Computed values

crystal & space group & system & functional & remark & lowest zone-centre optic mode frequency (negative when imaginary) [cm^-1] \\
\hline
ScAu$_6$Zn & P4/mmm & - & PBEsol & - & 49.20 \\
UCuSb & P6$_3$/mmc & - & MACE-MPA-0 (machine-learned potential) & - & 43.48 \\
PtCoAl & Pnma & - & EAM (force field) & - & 53.61 \\
Rb$_2$ZnCl$_2$Br$_2$ & I4/mmm & - & PBEsol & - & 50.23 \\
Hf$_2$InN & R3m & - & PET-OMAD-S (machine-learned potential) & - & 71.37 \\
HfNbMn2 & P4/mmm & - & SevenNet-0 (machine-learned potential) & - & 89.02 \\
BaKNiF$_6$ & P312 & - & MACE-MPA-0 (machine-learned potential) & - & -66.86 \\
Mn$_3$Fe$_6$Ni$_4$Pd$_2$ & P$\bar{1}$ & - & PET-OMat-S (machine-learned potential) & - & 67.96 \\
YbAu$_2$ & Fd$\bar{3}$m & - & PBEsol & - & 42.83 \\
Be$_2$Zn$_2$STe$_3$ & R3m & - & PBEsol & - & 41.49 \\
Ba$_2$HfTaO$_6$ & P4/mmm & - & MACE-MPA-0 (machine-learned potential) & - & 75.74 \\
tetrataenite (FeNi) & - & 4 GPa & EAM (force field) & - & 391.3 \\
Mn$_5$Ni & P$\bar{6}$2m & - & MEAM (force field) & - & 127.9 \\
CdSbI & P2$_1$/m & - & r2SCAN+D3(BJ) & doubtful & 15.18 \\
Hf$_4$SnBN$_4$ & I4/m & - & MACE-MPA-0 (machine-learned potential) & - & 61.07 \\
MgAg$_5$Al$_4$ & P4/mmm & - & SevenNet-0 (machine-learned potential) & - & 25.92 \\
CoFeBi$_2$O$_8$ & Cmmm & - & SevenNet-l3i5 (machine-learned potential) & - & 63.01 \\
InGaCdO4 & R3m & on the lattice of InGaZnO4 & PBEsol & - & 48.93 \\
Sc2TiC3 & P-3m1 & - & MACE-MPA-0 (machine-learned potential) & - & 168.5 \\
GaAl$_5$As$_6$ & Pmm2 & 2 GPa & PBEsol & - & 59.16 \\
RbCrSe$_2$ & R$\bar{3}$m & - & r2SCAN & - & 76.35 \\
Sc$_2$GeSe$_4$ & Fd$\bar{3}$m & - & PBEsol & - & 64.80 \\
Mg$_5$Pd$_4$Co & P4/mmm & - & MACE-MPA-0 (machine-learned potential) & - & 59.25 \\
CaZnSb$_2$ & I4/mmm & - & PBEsol & - & -43.98 \\
Zr$_4$MoGe$_3$ & I4/mcm & - & PET-MAD-S 1.6 (machine-learned potential) & - & 79.72 \\
FeMn4Ni4 & I4/mmm & - & PET-OMat-S (machine-learned potential) & not the ground state & 161.9 \\
AgInAl$_5$ & P4/mmm & - & PBEsol & - & 53.21 \\
UAsTe & P4/nmm & +3% (001) biaxial strain & PBEsol & - & 48.06 \\
MnFe$_5$Al$_4$ & P4/mmm & - & MACE-MPA-0 (machine-learned potential) & - & 98.80 \\
PbGe$_3$ & P$\bar{4}$m2 & lattice parameters set to SnGe$_3$ values & PBEsol & - & 37.89 \\
HfSn$_3$S$_8$ & P3m1 & - & PET-OMat-S+D3(BJ) (machine-learned potential) & - & 13.33 \\
TiPt$_2$Al & Fm$\bar{3}$m & - & HSE06 & - & -68.20 \\